Computed values

[HSE06] β-gallium(III) oxide [C2/m, monoclinic], Mg_Ga–Fe_Ga complex, charge 0, spin 2, on the Ga site with 6 O at a mean 2.00 Å and the Ga site with 6 O at a mean 2.00 Å, about C1 symmetry, nucleus: Ga with 4 O at 1.82 to 1.88 Å, 3.33 Å from the atom with the most spin (remark: the isotropic part lacks core polarization): gallium-69 hyperfine parameter along the principal axis of weakest coupling = 9.10 MHz, intermediate-magnitude principal value of the ⁶⁹Ga hyperfine tensor = 9.21 MHz, largest-magnitude principal value of the ⁶⁹Ga hyperfine tensor = 12.2 MHz
[HSE06] wurtzite gallium nitride, F_i–Mn_Ga complex, charge 0, spin 3/2, about Cs symmetry, nucleus: Ga with 4 N at 1.93 to 1.96 Å, 3.19 Å from the atom with the most spin, mean of 2 alike (remark: the isotropic part lacks core polarization): gallium-69 hyperfine parameter along the principal axis of weakest coupling = 20.3 MHz, intermediate-magnitude principal value of the ⁶⁹Ga hyperfine tensor = 21.2 MHz, largest-magnitude principal value of the ⁶⁹Ga hyperfine tensor = 22.4 MHz